Nb2Cu (space group P21/m), on the lattice of V2Cu; optB86b-vdW; density of states N(E) averaged over approximately EF ± 0.2 eV: 0.524 states/eV per atom
Nb₃W₄Mo (space group P4/mmm); DFT-PBEsol; density of states N(E) averaged over approximately EF ± 0.2 eV: 0.483 states/eV per atom; isotropic shear modulus μ (Hill approximation): 105.7 GPa; E_Hill: 279.7 GPa; elastic modulus C11: 442.8 GPa; elastic modulus C12: 179.6 GPa; elastic modulus C13: 170.9 GPa
chromous oxide (space group P4₂/mmc); hybrid DFT (HSE06) (remark: not the ground state); density of states N(E) averaged over approximately EF ± 0.2 eV: 0.054 states/eV per atom; spin polarization near EF: 73.09 %; largest on-site spin moment: 3.252 μ_B
NbVB2 (space group Pmc21); hybrid DFT (HSE06); density of states N(E) averaged over approximately EF ± 0.2 eV: 0.171 states/eV per atom
Ge₂Si₂C (space group R3m), ε_biax = +2.4% in the (0001) plane, all other strains zero; GFN1-xTB (tight binding); density of states N(E) averaged over approximately EF ± 0.2 eV: 0.050 states/eV per atom; strain energy Es: 13.13 meV atom⁻¹; average of the two in-plane principal stresses (tension taken as positive): 4.554 GPa
RuCoAl₂ (space group Cmmm); GAM; density of states N(E) averaged over approximately EF ± 0.2 eV: 0.715 states/eV per atom
V₂WMo₂ (space group R3̄m); vdW-DF-cx; density of states N(E) averaged over approximately EF ± 0.2 eV: 0.583 states/eV per atom
MnNi₅ (space group Cmmm), strained +3.38% in shear between [100] and [010]; hybrid DFT (HSE06); density of states N(E) averaged over approximately EF ± 0.2 eV: 0.291 states/eV per atom; spin polarization near EF: -24.99 %; largest on-site spin moment: 3.994 μ_B; strain energy Es: 4.113 meV atom⁻¹; τ: 3.551 GPa
Si₅C₃ (space group R3m); HSE12s; density of states N(E) averaged over approximately EF ± 0.2 eV: 0.143 states/eV per atom
ZnRh₂Ga (space group Fm3̄m); MS2; density of states N(E) averaged over approximately EF ± 0.2 eV: 0.265 states/eV per atom; mean magnitude of the group velocity on the Fermi surface: 8.151 10⁵ m/s
LaW₂Al₄ (space group I4/mmm); OFR2; density of states N(E) averaged over approximately EF ± 0.2 eV: 0.513 states/eV per atom
Ir₂PdGa₃ (space group P4/mmm), strained +1.5% in shear between [100] and [001]; v2-sregTM; density of states N(E) averaged over approximately EF ± 0.2 eV: 0.237 states/eV per atom
Y2La2ON3 (space group Pm); DFT (r2SCAN); density of states N(E) averaged over approximately EF ± 0.2 eV: 0.183 states/eV per atom; isotropic shear modulus μ (Hill approximation): 89.46 GPa; E_Hill: 223.2 GPa; Poisson's ratio (Voigt–Reuss–Hill average): 0.247; longitudinal sound velocity vl (polycrystalline): 6.361 km/s; transverse acoustic velocity vT in polycrystalline form: 3.685 km/s
ordered Mg₀.₅Zn₁.₅Ni (space group P6/mmm), constrained to the MgPd₂Zn₃ lattice; DFT-PBEsol; density of states N(E) averaged over approximately EF ± 0.2 eV: 0.460 states/eV per atom; largest on-site spin moment: 0.000 μ_B
Lu₂PdAl₆ (space group P3̄m1); DFT (LDA); density of states N(E) averaged over approximately EF ± 0.2 eV: 0.457 states/eV per atom
V₄SnB₂Se (space group P6̄m2); DFT-PBEsol; density of states N(E) averaged over approximately EF ± 0.2 eV: 0.581 states/eV per atom; isotropic shear modulus μ (Hill approximation): 105.3 GPa; E_Hill: 261.5 GPa; elastic modulus C11: 277.9 GPa; elastic modulus C12: 96.09 GPa; elastic modulus C13: 121.3 GPa